Simulation summary

(110)-oriented TiO2/HfO2 superlattice in the rutile structure, 1/3 cation-plane stacking, zero stress, Pm symmetry, ideal rutile axes a ≤ b by LDA (remark: not checked against measurements; undoped rutile TiO2 comes out much too soft) → mean polar displacement Δ_Ti along a 0.134 Å, polar displacement parallel to b averaged over titanium sites 0.134 Å, c component of the average Ti polar displacement 0.063 Å
Ruddlesden-Popper Sr3Ti2O7 with 1 Al for Ti and 1 Nb for Ti in 2 formula units, lowest arrangement found, stress-free, space group Amm2, the ideal Ruddlesden-Popper cell's axes a ≤ b by PBEsol (remark: not checked against measurements; includes local shifts around the defects) → mean polar displacement Δ_Ti along a 0.000 Å, polar displacement parallel to b averaged over titanium sites 0.000 Å, c component of the average Ti polar displacement 0.046 Å, ionic polarization P_ion (nominal charges) 1.2 μC/cm2